Relaxed structures from a DFT study of these cases:
- the etch reaction 1/2 In2O3(s) + 3 HCl(g) + TMEDA(g) → InCl3(TMEDA)(g) + 1.5 H2O(g) (TMEDA = tetramethylethylenediamine) of bulk In2O3 (Ia-3)
- a top In atom (originally bonded to 5 O) carrying 3 Cl and 1 TMEDA (the surface has 3 H on its O atoms; TMEDA = tetramethylethylenediamine) on bare bixbyite In2O3(111)
- a top In atom (originally bonded to 5 O) carrying 3 Cl (the surface has 3 H on its O atoms) on bare bixbyite In2O3(111)
- the reaction InCl3* + TMEDA(g) → InCl3(TMEDA)* (TMEDA = tetramethylethylenediamine) at a top In atom (originally bonded to 5 O) on bare bixbyite In2O3(111)
- the reaction InCl3(TMEDA)* + 3 H* (on O) → In vacancy holding 3 H + InCl3(TMEDA)(g) (TMEDA = tetramethylethylenediamine) at a top In atom (originally bonded to 5 O) on bare bixbyite In2O3(111)
- the reaction In* + 3 HCl(g) + TMEDA(g) → In vacancy holding 3 H + InCl3(TMEDA)(g) (TMEDA = tetramethylethylenediamine) at a top In atom (originally bonded to 5 O) on bare bixbyite In2O3(111)

They can include metastable forms and reference structures, such as a clean host or a free molecule. Learned potentials proposed many of the starting structures, and made any amorphous part.

A slab (C6Cl3H19In48N2O72), relaxed in r2SCAN+rVV10 with the first 40 atoms held:
150
Lattice="14.3236 0 0 -7.1618 12.4046 0 0 0 27.5" pbc="T T F"
O -0.072 6.263 6
O 1.769 9.211 6
O -1.705 9.331 6
O 3.417 6.011 6.369
O -3.668 6.436 6.37
O 0.243 12.359 6.369
O 10.505 0.03 6.508
O 8.788 2.981 6.468
O 1.933 3.287 6.508
O 5.347 3.3 6.468
O 7.343 6.12 6.468
O 9.039 9.083 6.508
In -0.003 8.268 6.784
In 6.966 1.944 6.857
In 9.152 5.06 6.857
In 5.36 5.396 6.857
In -1.804 5.543 6.966
In 3.259 8.071 6.965
In -1.463 11.191 6.966
In 10.611 2.016 7.104
In 3.6 2.203 7.105
In 1.517 5.307 7.093
In 7.267 8.181 7.105
In -3.327 8.433 7.094
In 1.802 11.065 7.093
In 0.326 2.225 7.333
In -5.4 11.005 7.333
In 5.066 11.575 7.333
O 1.904 0.682 7.372
O 12.775 1.308 7.37
O 6.798 10.41 7.373
O 5.116 0.781 7.595
O 11.085 4.04 7.595
O 5.277 7.579 7.595
O -0.346 4.232 7.854
O 3.665 9.989 7.854
O -3.326 10.585 7.854
O 1.596 7.308 8.069
O -1.633 7.364 8.07
O 0.03 10.133 8.069
O 8.795 5.199 8.945
O 7.19 2.22 8.962
O 5.436 5.024 8.985
O 10.527 1.835 9.217
O 7.473 8.201 9.242
O 3.539 2.374 9.257
O -3.942 8.288 9.35
O 1.974 11.648 9.306
O 1.907 4.869 9.357
O 0.315 1.976 9.507
O -5.599 11.176 9.487
O 5.29 11.691 9.468
In 10.534 4.008 9.739
In 5.387 1.218 9.766
In 5.566 7.133 9.768
In 6.851 10.229 9.83
In 2.07 0.866 9.881
In 12.562 1.347 9.903
In -3.6 10.312 9.947
In -0.024 4.144 9.973
In 7.176 4.17 9.958
In 3.577 10.363 9.966
In 8.719 1.156 10.116
In 1.713 6.927 10.125
In -2.071 7.441 10.104
In 0.308 10.452 10.106
In 3.756 4.277 10.224
In 8.945 6.987 10.202
O -1.6 9.526 10.446
O -0.352 6.277 10.468
O 1.906 9.019 10.453
O -1.955 3.395 10.589
O 5.195 9.047 10.586
O -3.246 12.338 10.574
O 10.828 5.899 10.717
O 3.783 6.461 10.727
O 6.867 0.046 10.759
O 5.575 3.074 11.037
O 8.868 3.309 10.955
O 7.045 6.072 11.029
O 7.138 10.59 11.884
O 12.709 0.96 11.965
O 1.887 1.067 12.013
H 5.649 2.977 12
O 9.183 0.822 12.116
O 0.24 4.07 12.103
O -3.858 10.055 12.082
O 3.523 10.702 12.067
O 3.147 4.211 12.238
O 9.156 7.504 12.348
O 1.478 7.028 12.475
O 0.327 10.178 12.454
In -0.375 6.074 12.613
O -1.95 7.601 12.593
In 2.118 9.151 12.612
In -1.766 9.673 12.576
In 10.691 6.094 12.842
In 5.336 9.629 12.842
In -3.797 12.127 12.788
In -1.561 2.961 12.89
In 3.545 6.222 12.86
In 0.219 12.306 12.94
In 1.743 2.93 13.047
In 9.085 2.898 13.021
In 8.59 9.491 12.98
In 7.31 6.335 13.112
In -0.018 0.035 13.204
In 10.941 0.136 13.177
O 7.165 2.012 13.436
O 3.795 8.248 13.439
O -1.834 11.625 13.383
O -1.981 5 13.46
O 8.95 4.992 13.467
O 6.905 8.348 13.631
O 10.927 2.253 13.717
O 5.408 5.56 13.765
O -5.439 11.368 13.938
O 0.095 2.039 13.983
O 5.415 11.44 14.004
H 6.802 2.256 14.3
O 1.899 11.789 14.308
Cl 3.927 2.143 14.525
Cl 2.338 5.257 15.069
H 1.834 11.856 15.264
In 4.822 4.489 15.441
H 4.2 7.785 15.623
H 6.515 7.446 15.694
Cl 7.025 3.601 16.064
H 7.237 6.145 16.695
C 6.49 6.937 16.661
C 4.169 7.46 16.666
H 2.618 2.157 16.898
N 5.142 6.366 16.87
H 3.16 7.126 16.89
H 1.859 3.747 17.029
H 4.431 8.303 17.316
H 6.701 7.677 17.443
H 4.908 1.842 17.525
C 2.564 3.066 17.493
N 3.905 3.684 17.567
H 2.923 5.443 18.092
C 4.805 2.696 18.192
C 5.041 5.807 18.231
H 5.792 3.116 18.355
C 3.827 4.909 18.391
H 5.958 5.246 18.423
H 2.223 2.818 18.505
H 4.991 6.622 18.964
H 4.375 2.365 19.145
H 3.712 4.634 19.447
